{"formula": "hexagonal AlSi₅Sr₄Zn₂", "sg": "P6̄m2, No. 187", "xc": "r²SCAN", "remark": "metallic, and in good metals electrons carry most of the heat", "bulk over shear modulus": 1.44, "longitudinal sound speed [km/s]": 5.29, "transverse sound speed [km/s]": 3.18, "mean sound speed [km/s]": 3.51, "Debye temperature [K]": 363, "minimum lattice thermal conductivity [W/(m K)]": 0.78}
{"formula": "monoclinic Ca₄SSe₃", "sg": "P2/c, No. 13", "xc": "r2SCAN+rVV10", "bulk over shear modulus": 1.44, "longitudinal sound speed [km/s]": 5.50, "transverse sound speed [km/s]": 3.30, "mean sound speed [km/s]": 3.65, "Debye temperature [K]": 372, "minimum lattice thermal conductivity [W/(m K)]": 0.79}
{"formula": "orthorhombic Al₄NiTb", "sg": "Cmcm, No. 63", "xc": "r²SCAN", "remark": "metallic, and in good metals electrons carry most of the heat", "bulk over shear modulus": 1.51, "longitudinal sound speed [km/s]": 5.99, "transverse sound speed [km/s]": 3.55, "mean sound speed [km/s]": 3.93, "Debye temperature [K]": 455, "minimum lattice thermal conductivity [W/(m K)]": 1.1}
{"formula": "triclinic Cs₄Ga₂Se₅", "sg": "P1̄, No. 2", "xc": "r2SCAN+rVV10", "bulk over shear modulus": 2.37, "longitudinal sound speed [km/s]": 2.35, "transverse sound speed [km/s]": 1.22, "mean sound speed [km/s]": 1.37, "Debye temperature [K]": 124, "minimum lattice thermal conductivity [W/(m K)]": 0.25}
{"formula": "Mo5Pt4", "sg": "I4/mmm", "xc": "r²SCAN", "remark": "metallic, and in good metals electrons carry most of the heat", "bulk over shear modulus": 2.51, "longitudinal sound speed [km/s]": 5.30, "transverse sound speed [km/s]": 2.70, "mean sound speed [km/s]": 3.03, "Debye temperature [K]": 363, "minimum lattice thermal conductivity [W/(m K)]": 0.97}
{"formula": "Y4SbAsS2", "sg": "P2/m", "xc": "r²SCAN", "remark": "metallic, and in good metals electrons carry most of the heat", "bulk over shear modulus": 1.55, "longitudinal sound speed [km/s]": 5.36, "transverse sound speed [km/s]": 3.16, "mean sound speed [km/s]": 3.50, "Debye temperature [K]": 360, "minimum lattice thermal conductivity [W/(m K)]": 0.78}
{"formula": "tetragonal FeIr₉Mn₂", "sg": "P4/mmm, No. 123", "xc": "r²SCAN", "remark": "metallic, and in good metals electrons carry most of the heat", "bulk over shear modulus": 1.77, "longitudinal sound speed [km/s]": 5.20, "transverse sound speed [km/s]": 2.95, "mean sound speed [km/s]": 3.28, "Debye temperature [K]": 407, "minimum lattice thermal conductivity [W/(m K)]": 1.1}
{"formula": "orthorhombic ErGeIr", "sg": "Pnma, No. 62", "xc": "r²SCAN", "remark": "metallic, and in good metals electrons carry most of the heat", "bulk over shear modulus": 2.06, "longitudinal sound speed [km/s]": 4.36, "transverse sound speed [km/s]": 2.37, "mean sound speed [km/s]": 2.64, "Debye temperature [K]": 299, "minimum lattice thermal conductivity [W/(m K)]": 0.73}
{"formula": "tetragonal Al₈In", "sg": "I4/mmm, No. 139", "xc": "r²SCAN", "remark": "metallic, and in good metals electrons carry most of the heat", "bulk over shear modulus": 2.93, "longitudinal sound speed [km/s]": 5.79, "transverse sound speed [km/s]": 2.80, "mean sound speed [km/s]": 3.15, "Debye temperature [K]": 365, "minimum lattice thermal conductivity [W/(m K)]": 0.96}
{"formula": "Sc4RhPd2In", "sg": "R-3m", "xc": "r²SCAN", "remark": "metallic, and in good metals electrons carry most of the heat", "bulk over shear modulus": 3.32, "longitudinal sound speed [km/s]": 4.78, "transverse sound speed [km/s]": 2.22, "mean sound speed [km/s]": 2.50, "Debye temperature [K]": 280, "minimum lattice thermal conductivity [W/(m K)]": 0.73}
{"formula": "KSbF4", "sg": "Pmmn", "xc": "r²SCAN", "bulk over shear modulus": 1.62, "longitudinal sound speed [km/s]": 3.17, "transverse sound speed [km/s]": 1.85, "mean sound speed [km/s]": 2.05, "Debye temperature [K]": 234, "minimum lattice thermal conductivity [W/(m K)]": 0.56}
{"formula": "SrBi7Ti6O24", "sg": "P1", "xc": "r²SCAN", "bulk over shear modulus": 1.59, "longitudinal sound speed [km/s]": 4.64, "transverse sound speed [km/s]": 2.71, "mean sound speed [km/s]": 3.01, "Debye temperature [K]": 382, "minimum lattice thermal conductivity [W/(m K)]": 1.0}
{"formula": "cubic Al₂CPdTa₃", "sg": "Fd3̄m, No. 227", "xc": "r²SCAN", "remark": "metallic, and in good metals electrons carry most of the heat", "bulk over shear modulus": 1.50, "longitudinal sound speed [km/s]": 5.90, "transverse sound speed [km/s]": 3.51, "mean sound speed [km/s]": 3.88, "Debye temperature [K]": 474, "minimum lattice thermal conductivity [W/(m K)]": 1.2}
{"formula": "triclinic In₂MgO₆V", "sg": "P1, No. 1", "xc": "r2SCAN+U", "bulk over shear modulus": 2.10, "longitudinal sound speed [km/s]": 6.61, "transverse sound speed [km/s]": 3.57, "mean sound speed [km/s]": 3.98, "Debye temperature [K]": 529, "minimum lattice thermal conductivity [W/(m K)]": 1.5}
{"formula": "Ti2O(PO4)2", "sg": "P-1", "xc": "r²SCAN", "bulk over shear modulus": 1.42, "longitudinal sound speed [km/s]": 4.61, "transverse sound speed [km/s]": 2.78, "mean sound speed [km/s]": 3.07, "Debye temperature [K]": 369, "minimum lattice thermal conductivity [W/(m K)]": 0.92}
{"formula": "tetragonal Nd₄Ni₃O₈", "sg": "I4/mmm, No. 139", "xc": "r2SCAN+U", "bulk over shear modulus": 2.63, "longitudinal sound speed [km/s]": 5.56, "transverse sound speed [km/s]": 2.80, "mean sound speed [km/s]": 3.14, "Debye temperature [K]": 395, "minimum lattice thermal conductivity [W/(m K)]": 1.1}